crystal	space group	system	lab value	theory	remark	result
monoclinic SnPbSi4Ge6	C2, #5	-	-	r2SCAN	-	K_0 70 GPa
tetragonal Cu2ZnBr4	P-42m, #111	-	-	GFN1-xTB (tight binding)	-	elastic tensor component C44 13.05 GPa; Poisson's ratio ν_H in the Hill approximation 0.328; longitudinal wave speed c_L in a polycrystal 2.798 km s⁻¹; speed of sound (shear waves, polycrystal) 1.415 km s⁻¹; θ_D from the mean sound velocity 157.4 K
tetragonal Zn2OS	I-42d, #122	(110) facet, slab thickness = 8.7 Å	-	r2SCAN+rVV10	-	surface energy γ 0.89 J/m2
vacancy-ordered double perovskite K2TiCl6	Fm-3m, #225	-	formation enthalpy = -1747 kJ/mol	HSE06	-	enthalpy of formation -1.94 eV/atom
hexagonal CaCuSn	P-62m, #189	-	-	r2SCAN	-	DOS within ~0.2 eV of E_F 0.400 states/eV per atom
orthorhombic ZrCoGa2	Cmcm, #63	-	-	MACE-MPA-0 (machine-learned potential)	-	min. optical phonon freq. at Γ (imag. as negative) 104.0 cm-1
monoclinic Y2Sc4InN7	C2/m, #12	neutral N vacancy (next to 5 Sc and 1 Y), 42-atom supercell, referenced to the pure elements	-	HSE06	doubtful: it includes the strain energy of another functional's geometry	energy of formation 3.76 eV
Ir2Cu3Al5	C2/m	-	-	mBEEF	-	DOS within ~0.4 eV of E_F 0.303 states/eV per atom
orthorhombic FeCo6Ga5	Cmmm, #65	-	-	PET-OMat-S (machine-learned potential)	-	mean atomic volume 11.9 Å³ per atom
tetragonal Ru2CoNi2Al5	P4/mmm, #123	neutral Al-on-Ni antisite defect, 40-site supercell	-	optPBE-vdW	-	DOS within ~0.4 eV of E_F 0.473 states/eV per atom; degree of spin polarisation around E_F 1.62 %; largest local magnetic moment (spin contribution) 0.499 Bohr magnetons
tetragonal Ti2ZnSb3	P-4m2, #115	Au on the Zn site, 1 of 4 replaced	-	PET-OMAD-S (machine-learned potential)	-	substitution energy 0.08 eV
cubic Cs2CrF6	Fm-3m, #225	(110) facet, slab thickness = 9.4 Å	-	PBEsol	-	surface energy γ 0.14 J/m2